Simulation summary

formula  space group  case  method  remark  static relative permittivity  lab value
BeZn3S4  P-43m  +0.8% uniaxial strain along [001]  DFT (PBEsol)  -  8.7  -
Cd1 Mg1 Se1 Te2 Zn1  C2  -  DFT (PBEsol)  doubtful  10.3  -
pyrite-type GeN2  Pa-3  -  r2SCAN meta-GGA  -  14.8  -
RbNaCdTe2  I-4m2  -  r2SCAN+D3(BJ)  -  11.3  -
SiN2  Pa-3  +1.2% biaxial strain in the (001) plane  DFT (PBEsol)  -  11.5  -
CaLaAgTe3  P21/m  -  DFT (PBEsol)  doubtful  17.0  -
RbKCaSnO4  P2/m  -  DFT (PBEsol)  -  11.7  -
scheelite-type SrMoO4  I41/a  +3% biaxial strain in the (100) plane  DFT (PBEsol)  -  10.5  unstrained SrMoO4 (I41/a): static permittivity = 9.49 (ceramic, microwave frequency)
C6 Si5 Ti1  P3m1  -  r2SCAN+D3(BJ)  -  12.8  -
CdGaAlSTeSe2  P1  -  DFT (PBEsol)  -  10.3  -
TlAlCl2F4  C2/m  on the lattice of TlGaCl2F4  r2SCAN meta-GGA  -  9.3  -
CaIn2TiO6  R3  at 3 GPa  DFT (PBEsol)  -  17.1  -
Ba1 Cl3 S3 Sr2 Tl3  Cm  under biaxial strain of -1% in the (001) plane  r2SCAN meta-GGA  -  10.0  -
BSiPN4  R3  +3% biaxial strain in the (10-10) plane  r2SCAN meta-GGA  -  6.5  -
As1 In1 O4  I4_1/a  -  DFT (PBEsol)  -  16.8  -
Al1 B1 Ba2 Mg1 O6  R3m  -  DFT (PBEsol)  -  27.1  -